First-principles data

We ran GGA-PBEsol on Li4Nb4SO7 (Cm, no. 8) and found that its formation energy per atom is -2.32 eV atom⁻¹.

We ran HSEsol on the (010) surface of Cd4ZnS5 (Imm2) (10.2 Å film) and found that its electron affinity (EA) is 4.01 eV.

We ran r²SCAN on In4GaAs4Sb (Cm, no. 8) and found that its mean atomic volume is 28.5 Å^3/atom.

When a beryllium substitutional on gallium in Ga2S2Te (I41md, no. 109) (sublattice concentration 1/16) is calculated with LDA (remark: doubtful: the moment doesn't fit the electron count, so bands are partly filled on this k-mesh), the net spin magnetization integrated over the cell is 0.662 μ_B and the highest spin moment of any atom is 0.170 μ_B.

When Ca6Cu6As3PSb2 (P-6) is calculated with GGA-PBEsol, the calculated electronic band gap is 0.00 eV.

We ran GGA-PBEsol on the (10-10) surface of MgSc2B6 (P6/mmm) (18.6 Å film) and found that its density of states within about 0.2 eV of the Fermi energy is 0.230 states/eV per atom.

We ran HSE06+D3(BJ) on a neutral Se vacancy (site 2 of 3) in WSe6ICl6 (P-1) (28-atom cell, from the pure elements) (remark: doubtful: it includes the strain energy of another functional's geometry) and found that its ΔEf is 0.50 eV.

When a neutral vacancy on the gallium sublattice in CdGa2SiO6 (P-3m1, no. 164) (periodic cell with 40 atoms) is calculated with r²SCAN, the net spin magnetization integrated over the cell is 3 μ_B and the highest spin moment of any atom is 0.808 μ_B.

When the YSc2InN4(110) surface (Imma, no. 74) (thickness t = 4.6 Å) is calculated with GGA-PBEsol, the surface energy is 1.05 J/m^2.

When the PdTeSe(010) surface (P21/m, no. 11) (thickness t = 7.8 Å) is calculated with HSE12s, the E_vac − EF is 4.81 eV.

When a neutral vacancy on the molybdenum sublattice (site 6 of 6) in HfVMo14 (Cmmm, no. 65) (periodic cell with 32 atoms) is calculated with r²SCAN, the average outward breathing displacement of the defect's nearest neighbours is -0.017 angstrom and the largest host-atom relaxation distance is 0.182 angstrom.

When Si3GeC2 (Cmc21) is calculated with GGA-PBEsol, the mean atomic volume is 13.2 Å^3/atom.

We ran HSE06 on a gallium substitutional on copper (site 2 of 3) in η2-AlCu (Ga doping level: 10%) and found that its density of states within about 0.4 eV of the Fermi energy is 0.196 states/eV per atom.

We ran r²SCAN on Cu substituting for Ni in TaNi3 (Pm-3n) (1 in 24) and found that its substitution energy E_sub is 0.19 eV.

We ran SevenNet-l3i5 (machine-learned potential) on a neutral vacancy on the rhodium sublattice in Ti2Ru3RhAl2 (Pmm2, no. 25) (pure-element reservoirs, 32-atom supercell) and found that its ΔEf is 2.22 eV.

When a neutral vacancy on the hafnium sublattice (site 1 of 3) in Hf5ZrC2N4 (P-3m1, no. 164) (pure-element reservoirs, 36-atom supercell) is calculated with GGA-PBEsol, the ΔEf is 2.89 eV.

We ran optB88-vdW on a phosphorus substitutional on germanium (next to 4 Si) in Sn2Si5C4Ge3 (Cm, no. 8) (P doping level: 11.1%) and found that its density of states within about 0.4 eV of the Fermi energy is 0.167 states/eV per atom.

When Mg5CdGa2 (Amm2) is calculated with PET-OMat-S (machine-learned potential), the formation energy per atom is -0.09 eV atom⁻¹.

When the Al5NP3As(010) surface (Imm2, no. 44) (thickness t = 7.5 Å) is calculated with HSE12, the calculated electronic band gap is 2.02 eV.

We ran HSE06 on a bromine substitutional on carbon in Mo2GaC MAX phase (sublattice concentration 1/8) and found that its substitution energy E_sub is 4.37 eV.

When Cs2Rb2HgBi2 (R-3m, no. 166) is calculated with r²SCAN, the calculated electronic band gap is 0.69 eV.

When Sn substituting for In (12-fold site) in Ag7Cu2In3 (Pm) (1 in 9) is calculated with HSEsol, the density of states within about 0.4 eV of the Fermi energy is 0.235 states/eV per atom.

When a (10-10)-oriented film of RuCoCu (thickness ≈ 9 Å, Pd substituted for the outermost Cu) is calculated with GGA-PBEsol, the net magnetic moment μ is 0.57 μ_B/atom.

When a 2D sheet of Hf2ZrTaS8 (C2/m, no. 12) (1 layer thick) is calculated with r2SCAN+D3(BJ), the ⟨dNN⟩ is 2.501 angstrom, the thickness d from the bottommost to the topmost atom is 2.952 angstrom, the lattice parameter a is 7.147 angstrom and the lattice parameter b is 12.38 angstrom.